Simulation summary

[r2SCAN] La₄CO₄ (R3̄m): total magnetic moment per atom = 0.0 Bohr magnetons per atom
[r2SCAN] Pr₂Ni₂I (P6₃/mmc) (remark: 4f moments left out; the magnetic order is undecided): total magnetic moment per atom = 0.0 Bohr magnetons per atom
[r2SCAN] β-PrZnPO (R-3m) (remark: 4f moments left out): total magnetic moment per atom = 0.0 Bohr magnetons per atom
[r2SCAN+rVV10] RhAsO₄ (I4₁md): total magnetic moment per atom = 0.0 Bohr magnetons per atom
[r2SCAN] ZrNiAl (P6̄2m): total magnetic moment per atom = 0.0 Bohr magnetons per atom
[r2SCAN] ScIrSb (Pnma): total magnetic moment per atom = 0.0 Bohr magnetons per atom
[r2SCAN+rVV10] ordered AgI₀.₅Br₀.₅ (I4₁/amd): total magnetic moment per atom = 0.0 Bohr magnetons per atom
[r2SCAN+rVV10] ThSnI6 (P-31c): total magnetic moment per atom = 0.0 Bohr magnetons per atom
[r2SCAN+rVV10] RaWS₄ (I4̄): total magnetic moment per atom = 0.0 Bohr magnetons per atom
[r2SCAN] NbNi₆Al (Fm3̄m): total magnetic moment per atom = 0.0 Bohr magnetons per atom
[r2SCAN+rVV10] La₂GeI₂ (P3̄m1): total magnetic moment per atom = 0.0 Bohr magnetons per atom
[r2SCAN] Au₂Ge₅Te₆Se₂ (P3̄m1): total magnetic moment per atom = 0.0 Bohr magnetons per atom